Simulation summary

formula & symmetry & functional & remark & theoretical blueshift of the absorption onset from the bandgap [eV] & direct absorption onset at α = 10 μm⁻¹ [eV] & optical absorption coefficient for vertical transitions at a wavelength of 589 nm [per μm] & η$_{max}$ of an ideal 0.5 μm thick solar cell (direct transitions only) [%] \\
\hline
LiNbBr6 & R-3 & r²SCAN+rVV10 shifted to the HSE06 gap & - & 0.12 & 2.38 & 0.00 & 17.4 \\
Rb2HgSnTe4 & I-42m & r²SCAN+rVV10 shifted to the HSE06 gap & - & 0.54 & 2.12 & 9.6 & 18.6 \\
SrRhTeO6 & P-31c & r²SCAN shifted to the HSE06 gap & - & 0.10 & 1.98 & 21 & 18.3 \\
Rb2CaCdAs2 & P-4m2 & r²SCAN+rVV10 shifted to the HSE06 gap & - & 0.12 & 2.41 & 6.7 & 29.0 \\
triclinic PbOsF$_6$ & P-1 & r²SCAN shifted to the HSE06 gap & - & 0.07 & 5.76 & 0.00 & 6.6 \\
monoclinic Sm$_5$Ru$_2$O$_{12}$ & C2/m & r²SCAN shifted to the HSE06 gap & 4f levels left out & 0.07 & 2.23 & 0.00 & 17.7 \\
trigonal RbKRuF$_6$ & P312 & r²SCAN shifted to the HSE06 gap & - & 0.08 & 6.41 & 0.00 & 1.3 \\
hexagonal Ca$_2$Co$_3$O$_8$ & P6$_3$mc & r²SCAN+U shifted to the HSE06 gap & - & 0.01 & 2.43 & 0.00 & 18.6 \\
tetragonal AgAuAl$_2$Te$_4$ & I-42m & r²SCAN+rVV10 shifted to the HSE06 gap & - & 0.07 & 2.15 & 8.5 & 29.4 \\
La4Ti3O8S4 & C2 & r²SCAN shifted to the HSE06 gap & - & 0.57 & 3.61 & 0.00 & 7.6 \\
monoclinic C$_6$H$_4$KNO$_3$ & P2$_1$/c & r²SCAN+rVV10 shifted to the HSE06 gap & - & 0.06 & 2.69 & 0.00 & 8.2 \\
antimonselite (Sb$_2$Se$_3$) & - & r²SCAN+rVV10 shifted to the HSE06 gap & - & 0.53 & 2.14 & 9.3 & 17.7 \\
tetragonal ZnIn$_2$S$_4$ & I-42m & r²SCAN shifted to the HSE06 gap & - & 0.04 & 3.70 & 0.00 & 10.8 \\
Rb3LaPu2O9 & P3m1 & r²SCAN shifted to the HSE06 gap & - & 0.35 & 2.90 & 0.00 & 4.9 \\
rhombohedral Mg$_3$Sb$_2$ & R-3c & r²SCAN shifted to the HSE06 gap + spin-orbit coupling & - & 1.63 & 2.29 & 4.2 & 1.5 \\
monoclinic Li$_2$BiSbTe$_4$ & P2/m & r²SCAN+rVV10 shifted to the HSE06 gap & - & 0.32 & 1.79 & 27 & 25.8 \\